Calculated properties

compound & symmetry & method & calculated band gap [eV] \\
\hline
BeZn3S4 & I-42m & MN15 & 5.5 \\
Na2CdCl4 & Cmmm & GW (G0W0@HSE06) & 6.9 \\
Mo2SiGe & Cmmm & HSE12 & 0.0 \\
Rb2LuGaBr6 & R-3 & hybrid DFT (HSE06) & 4.4 \\